When a (023) slab of Na₁₃Pb₂ [P1̄, #2] is calculated with r2SCAN, the work function is 3.00 eV.